{"compound": "AlVO4", "space_group": "#12", "system": "Cl_O, crystallographic site 4i, (x, y, z) = (0.14, 0, 0.01)", "method": "HSE06 hybrid DFT", "remark": "further charges may be stable", "(0/+1) donor level above the valence band [eV]": 2.30, "(0/+1) donor level below the conduction band [eV]": 1.57}
{"compound": "tetragonal rutile SnO2", "system": "In_Sn–H_i complex", "method": "HSE06 hybrid DFT", "total magnetisation (charge state +1) [μ_B]": 1, "total magnetisation (charge state 0) [μ_B]": 0}
{"compound": "BaSrAuGe2Si", "space_group": "Fmmm", "system": "(001) surface, ending in half a plane of Ba over 2 Ge", "method": "r2SCAN meta-GGA", "workfunction [eV]": 2.27}
{"compound": "CrPSe3S", "space_group": "C2/m", "system": "(111) surface, ending in Se over CrS, from the bulk band edges", "method": "HSE06 hybrid DFT", "conduction band minimum below the vacuum level [eV]": 4.61}
{"compound": "Cu2In2Te3S", "space_group": "C2", "system": "S vacancy, in the growth that favours it most", "method": "r2SCAN+rVV10 with HSE06 band edges", "E_form at the VBM (q = 0) [eV]": 1.32, "E_form at the VBM (q = -1) [eV]": 2.31, "E_form at the VBM (q = -2) [eV]": 3.37}
{"compound": "(001)-oriented RhAuIn4 surface", "space_group": "#123", "system": "top layer half a layer of Au, then 2 In", "method": "r2SCAN meta-GGA", "half the trace of the surface stress tensor (tensile positive) [N/m]": 0.0}
{"compound": "KNaLaNbO5", "space_group": "#129", "system": "Mg_La", "method": "r2SCAN with HSE06 band edges", "remark": "further charges may be stable", "emission bandwidth at 300 K for electron capture by a center of charge 0 [eV]": 0.78}
{"compound": "α-tin(II) selenide", "system": "thulium-for-tin substitution", "method": "r2SCAN+rVV10 with HSE06 band edges", "remark": "further charges may be stable; 4f levels left out", "(0/+1) donor level above the valence band [eV]": 1.04, "(0/+1) donor level below the conduction band [eV]": 0.00}
{"compound": "GeAs2O4", "space_group": "P21/c", "system": "O vacancy, site 4e at 0.46 0.11 0.75", "method": "r2SCAN with HSE06 band edges", "remark": "further charges may be stable", "(0/+2) transition level above the valence band [eV]": 0.95, "(0/+2) transition level below the conduction band [eV]": 3.03}
{"compound": "Mg2HgCdS4", "space_group": "#121", "system": "Hg_Cd", "method": "DD-RSH-CAM", "(0/+2) transition level above the valence band [eV]": 0.70, "(0/+2) transition level below the conduction band [eV]": 2.57}
{"compound": "GeS2", "space_group": "#137", "system": "Cl_S", "method": "r2SCAN+rVV10 with HSE06 band edges", "free-to-bound emission linewidth at 300 K (hole capture in charge state 0) [eV]": 0.51}
{"compound": "Cu2HgO4", "space_group": "#88", "system": "Cu_i, assuming phase equilibrium with the bulk decomposition products", "method": "r2SCAN with HSE06 band edges", "remark": "further charges may be stable", "formation energy with the Fermi level at midgap [eV]": 1.57}
{"compound": "ScZr5N4", "space_group": "#12", "method": "r2SCAN meta-GGA", "cell volume per atom [Å³ per atom]": 14.5}
{"compound": "Ta3NbC4", "space_group": "Cmmm", "method": "r2SCAN meta-GGA", "distance between the nearest tantalum and carbon atoms [angstrom]": 2.22, "distance between the nearest niobium and carbon atoms [angstrom]": 2.25}
{"compound": "(20-1)-oriented SbTe2Se6 surface", "space_group": "#12", "system": "top layer 3 Se, then SbTe2", "method": "r2SCAN+rVV10", "change in distance of the outermost Se atoms from the slab midplane on relaxation [angstrom]": 0.00}
{"compound": "HfO2", "space_group": "Pca21", "system": "interstitial Ar", "method": "HSE06 hybrid DFT", "remark": "further charges may be stable", "(+3/+4) transition level above the valence band [eV]": 0.44, "(+3/+4) transition level below the conduction band [eV]": 5.64, "(+2/+3) triple donor level above the valence band [eV]": 0.85, "(+2/+3) triple donor level below the conduction band [eV]": 5.24, "(0/+2) transition level above the valence band [eV]": 1.44, "(0/+2) transition level below the conduction band [eV]": 4.65}